| crystal | space group | system | theory | remark | total energy with respect to the Cm configuration with 50% unlike-atom pairs [meV/atom] |
|---|---|---|---|---|---|
| In4TeSeS2 | No. 1 | Cm chemical order, 30% hetero-pairs | MACE-MPA-0+D3(BJ) (machine-learned potential) | - | 14.17 |
| Ag2CdSiSeTe3 | P1 | P1 order with 42% unlike pairs | DFT-HSE06 | - | 2.262 |
| Si2GeC3 | No. 8 | Cm chemical order, 33% hetero-pairs | DFT-HSE06 | doubtful: it includes the strain energy of another functional's geometry | 6.886 |
| BaMg2AsBi | P3m1 | - | DFT-r2SCAN | - | 0.000 |